Ag₂MgTeSe₄ (space group Cmmm) by WC (remark: doubtful: it includes the strain energy of another functional's geometry) → energy per atom referenced to the Imma-ordered phase with 46% unlike pairs 99.87 meV atom⁻¹
CoFeTaTi (space group F4̄3m) by r2SCAN → cell volume per atom 13.8 Å^3/atom